Computed values

Within DFT-r2SCAN, a (001)-oriented surface of CuHg2GaS4 (space group I-42m, no. 121) is found to have a surface formation energy of 0.31 J/m². A (111)-oriented surface of GaTaO4 (space group Pnc2, no. 30) was studied in DFT-r2SCAN, where its surface formation energy equals 1.36 J/m². Within r2SCAN+rVV10, a (11-20)-oriented surface of Na3HgBi (space group R3m, no. 160) is found to have a surface formation energy of 0.40 J/m². The (10-10) surface of Ba4Nb2O9 (space group P-62m) was studied in DFT-PBEsol, where its surface formation energy equals 0.85 J/m². A (310)-oriented surface of A15 Ti3Pt was studied in DFT-r2SCAN, where its surface formation energy equals 2.30 J/m². Within DFT-r2SCAN, a (021)-oriented surface of CaPdSn2 (space group Cmcm, no. 63) is found to have a surface formation energy of 0.61 J/m². Within r2SCAN+rVV10, a (100)-oriented surface of ordered Sn0.5Ge0.5O2 (space group Cmmm, no. 65) is found to have a surface formation energy of 1.60 J/m². A (211)-oriented surface of Cr3Si-type Nb3Sb was studied in DFT-r2SCAN, where its surface formation energy equals 2.06 J/m². Within DFT-r2SCAN, a (211)-oriented surface of MnCu3 (space group Pm-3m, no. 221) is found to have a surface formation energy of 1.65 J/m². Within DFT-PBEsol, a (0001)-oriented surface of NbVInC (space group P-3m1, no. 164) is found to have a surface formation energy of 1.88 J/m². Within DFT-r2SCAN, a (010)-oriented surface of HfTi2Sn (space group Cmcm, no. 63) is found to have a surface formation energy of 1.61 J/m². A (103)-oriented surface of Zr3SiO8 (space group I-42m, no. 121) was studied in DFT-r2SCAN, where its surface formation energy equals 1.52 J/m². Within DFT-r2SCAN, a (401)-oriented surface of Sc4Pd2In5 (space group Pbam, no. 55) is found to have a surface formation energy of 1.02 J/m². A (111)-oriented surface of Mo2BC (space group Cmcm, no. 63) was studied in DFT-r2SCAN, where its surface formation energy equals 1.87 J/m². Within DFT-r2SCAN, a (11-2)-oriented surface of Mg2TeO5 (space group C2/c, no. 15) is found to have a surface formation energy of 1.20 J/m². Within DFT-r2SCAN, the (111) surface of pyrochlore Y2Ge2O7 (space group Fd-3m) (remark: may be polar) is found to have a surface formation energy of 1.76 J/m². A (210)-oriented surface of SrCaTl (space group Pnma, no. 62) was studied in DFT-PBEsol, where its surface formation energy equals 0.58 J/m². Within r2SCAN+rVV10, a (112)-oriented surface of In2PbSe (space group I-42d, no. 122) is found to have a surface formation energy of 0.46 J/m². A (11-21)-oriented surface of LaPd2Al3 (space group P6/mmm, no. 191) was studied in DFT-r2SCAN, where its surface formation energy equals 1.44 J/m². Within r2SCAN+rVV10, a (110)-oriented surface of Ba2Sb (space group I4/mmm, no. 139) is found to have a surface formation energy of 0.44 J/m². Within DFT-r2SCAN, a (11-23)-oriented surface of ScHf3Co8 (space group R3m, no. 160) is found to have a surface formation energy of 2.51 J/m². The (210) surface of CaRhBi (space group Pnma) was studied in r2SCAN+rVV10, where its surface formation energy equals 1.02 J/m². The (0001) surface of Bi8S3 (space group R-3m) was studied in DFT-r2SCAN, where its surface formation energy equals 0.12 J/m². The (141) surface of Nb6Si5 (space group Ibam) was studied in DFT-r2SCAN, where its surface formation energy equals 2.20 J/m². A (110)-oriented surface of AgInSnSe4 (space group I-4, no. 82) was studied in r2SCAN+rVV10, where its surface formation energy equals 0.63 J/m². Within DFT-r2SCAN, the (10-2) surface of RbAgHfTe3 (space group P21/m) is found to have a surface formation energy of 0.27 J/m². A (111)-oriented surface of La2Pt2O7 (space group Fd-3m, no. 227) was studied in DFT-r2SCAN (remark: may be polar), where its surface formation energy equals 1.31 J/m². Within DFT-r2SCAN, the (100) surface of Ni2V2O7 (space group P21/c) is found to have a surface formation energy of 0.85 J/m². Within DFT-r2SCAN, a (210)-oriented surface of Sr2ZnS3 (space group Pnma, no. 62) is found to have a surface formation energy of 0.52 J/m². The (10-10) surface of Ba3MgIr2O9 (space group P63/mmc) was studied in DFT-r2SCAN, where its surface formation energy equals 1.02 J/m². A (010)-oriented surface of BaFeF4 (space group Cmc21, no. 36) was studied in r2SCAN+rVV10, where its surface formation energy equals 0.49 J/m². Within DFT-r2SCAN, a (0001)-oriented surface of Ge5Te6 (space group R-3, no. 148) (remark: may be polar) is found to have a surface formation energy of 0.18 J/m².